First-principles data

crystal	space group	case	functional	remark	result
KTaP2O6(P2O7)	P212121	Ba on K's site	r2SCAN with HSE06 band edges	further charges may be stable	zero phonon line (hole capture at charge 0) 4.09 eV; relaxation energy (hole capture at charge 0) 0.99 eV; mean phonon energy (hole capture at charge 0) 110 meV; classical barrier to nonradiative capture (hole capture at charge 0) 2.41 eV; emission peak if radiative (hole capture at charge 0) 3.09 eV; emission width at 300 K (hole capture at charge 0) 0.79 eV
ordered Mg₀.₅Zn₀.₅Se	Pmn2₁	substitutional Co on the Mg site	r2SCAN+rVV10 with HSE06 band edges	-	zero phonon line (hole capture at charge -1) 2.68 eV; relaxation energy (hole capture at charge -1) 0.25 eV; mean phonon energy (hole capture at charge -1) 28 meV; lower bound on the Huang Rhys factor (hole capture at charge -1) 9.0; classical barrier to nonradiative capture (hole capture at charge -1) 5.96 eV; emission peak if radiative (hole capture at charge -1) 2.44 eV